Crystal; Space group; Theory; Isotropic aggregate VS [km s⁻¹]; Debye temperature ΘD from the average sound velocity [K]
monoclinic PtPdBa2Te2; Pc, No. 7; SevenNet-l3i5 (machine-learned potential); 1.625; 174.7
Zr2AuGa; Pmmm; HSE; 2.398; 298.7
monoclinic Pt10TaHf; C2/m, No. 12; MACE-MPA-0 (machine-learned potential); 2.038; 270.7
orthorhombic Sr4SiGeO8; F222, No. 22; GGA-PBEsol; 2.620; 352.3
triclinic LiCsTeBr5Cl; P1, No. 1; PET-OMAD-S (machine-learned potential); 1.121; 112.5
trigonal VSi5C6; P3m1, No. 156; GGA-PBEsol; 6.427; 967.6
Ir4CuPd5; P2/m; PET-MAD-S 1.6 (machine-learned potential); 2.378; 326.3
tetragonal RhRuMoSi; I4/mmm, No. 139; GGA-PBEsol; 3.916; 547.7